{"formula": "aluminum nitride", "case": "N_i–Zr_Al pair, charge -1, spin 1/2, about C1 symmetry, nucleus: Al with 4 N at 1.76 to 1.91 Å, 3.36 Å from the atom with the most spin", "xc": "HSE", "remark": "this charge is never the stable one", "quadrupole coupling constant C_Q(²⁷Al) [MHz]": -8.36, "quadrupole asymmetry parameter": 0.87, "spin density integrated over the atom's Voronoi cell [electrons]": -0.001, "atomic s spin population ρ_s (PAW sphere) [electrons]": -0.002, "site-projected net spin of p character (PAW sphere) [electrons]": -0.002, "d-projected spin magnetization within the atom's PAW sphere [electrons]": 0.004}